DFT results

According to DFT-r2SCAN, a single interstitial W atom in a-Si3N4 (charge state +4, averaged over the lowest-energy site in each cell) (remark: this method missed its lab check; a learned potential made the glass; the guest binds to a flaw of the glass in some cells) has a d_min(W–X), X = any neighbouring atom of 1.96 Å.
According to DFT-r2SCAN, a single interstitial W atom in a-GeS2 (charge state +3, averaged over the lowest-energy site in each cell) (remark: this method missed its lab check; a learned potential made the glass; charge or spin leaves the guest in some cells; the guest binds to a flaw of the glass in some cells) has a d_min(W–X), X = any neighbouring atom of 2.16 Å.